{"compound": "Mg3O4Zn", "space_group": "R3m, No. 160", "method": "mBJ", "computed largest energy gap near the Fermi level [eV]": 4.339, "computed energy gap between occupied and unoccupied states [eV]": 4.339}
{"compound": "MgNb2S4", "space_group": "Pnnm", "system": "(001) surface, 5.0 Å film", "method": "HSE06", "remark": "doubtful", "computed energy band gap [eV]": 0.54}
{"compound": "FeGaV", "space_group": "I4mm, No. 107", "method": "HSE03", "N(E) within ~0.2 eV of EF [states/eV per atom]": 0.367, "⟨vF⟩ [10⁵ m/s]": 2.877}
{"compound": "CoFe2Sn", "space_group": "F-43m, No. 216", "method": "r2SCAN+rVV10", "N(E) within ~0.4 eV of EF [states/eV per atom]": 0.713, "spin polarisation near the Fermi level [%]": -50.90, "largest local magnetic moment (spin contribution) [μ_B]": 2.945}
{"compound": "Fe4MnNiPt4", "space_group": "P4mm, No. 99", "method": "LDA", "remark": "not the ground state", "N(E) within ~0.4 eV of EF [states/eV per atom]": 1.127, "spin polarisation near the Fermi level [%]": -5.22, "largest local magnetic moment (spin contribution) [μ_B]": 2.622}
{"compound": "Co2In4Sc5", "space_group": "Pbam, No. 55", "system": "(100) slab, 11.2 Å slab", "method": "r2SCAN", "N(E) within ~0.2 eV of EF [states/eV per atom]": 0.626}
{"compound": "Pb3S4Sr", "space_group": "Cmmm, No. 65", "system": "neutral missing strontium atom, 32-atom supercell, elemental reference states", "method": "MACE-MPA-0 (machine-learned potential)", "formation enthalpy [eV]": 4.82}
{"compound": "titanium monotelluride", "space_group": "Pnma, No. 62", "system": "(001) slab, 10.0 Å slab", "method": "HSE06", "E_vac − EF [eV]": 4.03}
{"compound": "AsCd4Na4P3", "space_group": "P-43m, No. 215", "method": "HSE06", "computed energy band gap [eV]": 0.68}
{"compound": "SrPt2B", "space_group": "P3212", "system": "P substituting for B, 1 in 9", "method": "PBEsol", "N(E) within ~0.4 eV of EF [states/eV per atom]": 0.333}
{"compound": "TaNbN2", "space_group": "P-3m1", "system": "neutral N vacancy, 36-atom cell, from the pure elements", "method": "PBEsol", "formation enthalpy [eV]": 4.00}
{"compound": "HgLi2Se4Si", "space_group": "I-42m, No. 121", "system": "neutral antisite mercury on the silicon sublattice, 32 atoms per supercell", "method": "LDA", "computed largest energy gap near the Fermi level [eV]": 0.801, "computed energy gap between occupied and unoccupied states [eV]": 0.000}